Simulation summary

We ran TASK on a neutral hydrogen interstitial in trigonal SrCoO6At [#149] (27 atoms per supercell) (remark: doubtful: the run may have ended in a false, metastable or unconverged electronic or spin state) and found that its M_tot per cell is 13 μB.
When a neutral oxygen vacancy defect (10-fold site) in rhombohedral SrPuO4 [#166] (24 atoms per supercell) is calculated with hybrid DFT (HSE06), the M_tot per cell is 10 μB and the largest atomic spin magnetic moment is 2.674 μB.